Computed values

At the r2SCAN level, a silicon-for-nitrogen substitution (Si_N) (next to 1 Mg and 3 Sc) in tetragonal MgSc₆SnN₈ [P4̄2m, tetragonal] (substitution level 1/16) shows a net spin moment of the cell of 1 μB and a largest spin moment on one atom of 0.303 μB. At the PBEsol level, N substituting for O (next to 2 Bi and 1 In) in InBiO4 [P2/c] (1 in 16) shows a net spin moment of the cell of 1.074 μB and a largest spin moment on one atom of 0.774 μB. At the PBEsol+D3 level, an arsenic-for-selenium substitution (As_Se) (2-fold site) in orthorhombic Na₂ZnGe₂Se₆ [Fmmm, orthorhombic] (substitution level 1/24) shows a net spin moment of the cell of 1 μB and a largest spin moment on one atom of 0.276 μB. At the SCAN level, a neutral vacant calcium site (Vac_Ca) in tetragonal RbKCaH₄ [I4mm, tetragonal] (calculated in a cell of 35 atoms) shows a net spin moment of the cell of 2 μB and a largest spin moment on one atom of 0.310 μB. According to r2SCAN, an antimony-for-cobalt substitution (Sb_Co) in orthorhombic CuCoSnS₄ [Imma, orthorhombic] (substitution level 1/4) (remark: doubtful: the moment doesn't fit the electron count, so bands are partly filled on this k-mesh) has a net spin moment of the cell of 1 μB and a largest spin moment on one atom of 0.751 μB. At the optB88-vdW level, a phosphorus-for-selenium substitution (P_Se) (site 3 of 4) in hexagonal WMo₃Se₈ [P6̄m2, hexagonal] (12.5% P substitution) (remark: doubtful) shows a net spin moment of the cell of 0.193 μB and a largest spin moment on one atom of 0.081 μB. At the SOGGA level, Zn substituting for Si in zinc-blende SiGe [F-43m] (1 in 27) (remark: doubtful: the moment doesn't fit the electron count, so bands are partly filled on this k-mesh) shows a net spin moment of the cell of 0.749 μB and a largest spin moment on one atom of 0.053 μB. At the r2SCAN level, a neutral vacant arsenic site (Vac_As) (site 3 of 3) in monoclinic InAl₄P₂As₃ [Cm, monoclinic] (calculated in a cell of 30 atoms) (remark: doubtful: the run may have ended in a false, metastable or unconverged electronic or spin state) shows a net spin moment of the cell of 0.333 μB and a largest spin moment on one atom of 0.040 μB. At the LDA level, a neutral iron-on-copper antisite defect (Fe_Cu) in cubic FePt₆Cu [Fm3̄m, cubic] (calculated in a cell of 32 atoms) (remark: not the ground state; doubtful) shows a net spin moment of the cell of 19.28 μB. According to r²SCAN+D4, P substituting for O (4-fold site) in K2Al2O3F2 [C2/m] (1 in 12) has a net spin moment of the cell of 1 μB and a largest spin moment on one atom of 0.445 μB. According to MS-B86bl, Nb substituting for Se (site 1 of 2) in beta-SeO2 [Pmc21] (1 in 8) has a net spin moment of the cell of 1 μB and a largest spin moment on one atom of 0.759 μB. At the r²SCAN+D3(BJ) level, a neutral native germanium interstitial (Geᵢ) in monoclinic Ge₂VF₈ [C2/m, monoclinic] (calculated in a cell of 33 atoms) shows a net spin moment of the cell of 5 μB and a largest spin moment on one atom of 1.549 μB. According to PBEsol, a molybdenum-for-tantalum substitution (Mo_Ta) in wolframite-type ScTaO₄ (substitution level 1/4) has a net spin moment of the cell of 1 μB. At the LDA level, a neutral vacant arsenic site (Vac_As) in tetragonal LiMnAs [P4/nmm, tetragonal] (calculated in a cell of 24 atoms) (remark: doubtful: a missing or small moment may come from starting with too little spin, or none) shows a net spin moment of the cell of 0.000 μB. At the r2SCAN level, a sodium-for-europium substitution (Na_Eu) in tetragonal EuHBr [P4/nmm, tetragonal] (12.5% Na substitution) shows a net spin moment of the cell of 48 μB and a largest spin moment on one atom of 6.727 μB. According to BEEF-vdW, a neutral vacant iridium site (Vac_Ir) in B2 ScIr [Pm3̄m, cubic] (calculated in a cell of 32 atoms) (remark: doubtful: the moment doesn't fit the electron count, so bands are partly filled on this k-mesh) has a net spin moment of the cell of 1.226 μB and a largest spin moment on one atom of 0.043 μB. At the r2SCAN level, a neutral vacant cadmium site (Vac_Cd) in tetragonal MgCdZn₂O₄ [I4̄2m, tetragonal] (calculated in a cell of 32 atoms) shows a net spin moment of the cell of 2 μB and a largest spin moment on one atom of 0.397 μB. At the r2SCAN level, a germanium-for-antimony substitution (Ge_Sb) in rhombohedral InSbO₃ [R3m, rhombohedral] (substitution level 1/7) shows a net spin moment of the cell of 1 μB and a largest spin moment on one atom of 0.155 μB. According to MVS, a neutral vacant oxygen site (Vac_O) in tetragonal Sr₂OPo [P4/nmm, tetragonal] (calculated in a cell of 32 atoms) (remark: doubtful) has a net spin moment of the cell of 0.191 μB and a largest spin moment on one atom of 0.007 μB. According to r²SCAN+rVV10, an antimony-for-manganese substitution (Sb_Mn) in rhombohedral MnIn₂GeO₆ [R3, rhombohedral] (substitution level 1/4) (remark: doubtful: the moment doesn't fit the electron count, so bands are partly filled on this k-mesh) has a net spin moment of the cell of 15.01 μB and a largest spin moment on one atom of 4.285 μB. At the r²SCAN+rVV10 level, a neutral Pb-on-Th antisite in Rb2ThPbS4 [P2/m] (32-atom cell) (remark: doubtful: the moment doesn't fit the electron count, so bands are partly filled on this k-mesh) shows a net spin moment of the cell of 1.495 μB and a largest spin moment on one atom of 0.175 μB. At the rVV10 level, Ga substituting for Ge (site 2 of 2) in GeNO2 [Pm] (1 in 8) shows a net spin moment of the cell of 1 μB and a largest spin moment on one atom of 0.313 μB. At the rVV10 level, a tellurium-for-gallium substitution (Te_Ga) in rhombohedral GaS [R3̄m, rhombohedral] (substitution level 1/14) shows a net spin moment of the cell of 1 μB and a largest spin moment on one atom of 0.276 μB. At the PBEsol level, a magnesium-for-gallium substitution (Mg_Ga) in rhombohedral InGaAl₂O₆ [R3m, rhombohedral] (substitution level 1/4) (remark: doubtful) shows a net spin moment of the cell of 0.467 μB and a largest spin moment on one atom of 0.095 μB. At the r2SCAN level, a zinc-for-gold substitution (Zn_Au) in monoclinic LaAuO₃ [P2₁/m, monoclinic] (substitution level 1/6) shows a net spin moment of the cell of 1 μB and a largest spin moment on one atom of 0.238 μB. According to r2SCAN, a sulfur-for-oxygen substitution (S_O) (6-fold site) in orthorhombic Fr₃MnO₄ [Imm2, orthorhombic] (substitution level 1/16) has a net spin moment of the cell of 8 μB and a largest spin moment on one atom of 1.560 μB. According to r2SCAN, Cu substituting for Ir (site 3 of 3) in WIr2Co [Amm2] (1 in 16) (remark: doubtful) has a net spin moment of the cell of 9.137 μB. At the PBEsol level, a neutral vacant germanium site (Vac_Ge) (site 2 of 2) in tetragonal YGe₂TaO₈ [I4̄, tetragonal] (calculated in a cell of 24 atoms) shows a net spin moment of the cell of 4 μB and a largest spin moment on one atom of 0.553 μB. At the PBEsol level, a tin-for-indium substitution (Sn_In) (site 1 of 2) in tetragonal Sc₄NiIn₃ [P4/mmm, tetragonal] (substitution level 1/12) (remark: doubtful) shows a net spin moment of the cell of 3.159 μB. According to PBEsol+SOC, a cobalt-for-silver substitution (Co_Ag) in orthorhombic AgCNS [Pnnm, orthorhombic] (substitution level 1/8) has a net spin moment of the cell of 2.001 μB, a largest spin moment on one atom of 1.786 μB and a largest orbital moment on one atom, in size of 0.141 μB. According to optB88-vdW+U, a chromium-for-tantalum substitution (Cr_Ta) in monoclinic Ta₂SnO₆ [C2/c, monoclinic] (substitution level 1/8) has a net spin moment of the cell of 1.047 μB and a largest spin moment on one atom of 2.000 μB. At the HSE06+D3(BJ) level, V substituting for Hf (site 1 of 3) in Hf3Ti2Se9Te [P3m1] (1 in 9) shows a net spin moment of the cell of 1.881 μB and a largest spin moment on one atom of 1.848 μB.